Calculated properties

the (010) B₂NbTi surface (Amm2) (4.9 Å film) was studied in r2SCAN, where its work function φ equals 3.95 eV.

A sheet of Bi₂Te₃ (bismuth(III) telluride) (R-3m) (1 layer) was studied in HSEsol, where its calculated direct band gap equals 1.786 eV. Measurements on bulk Bi2Te3 (R-3m) find a smallest direct gap of 0.18 eV.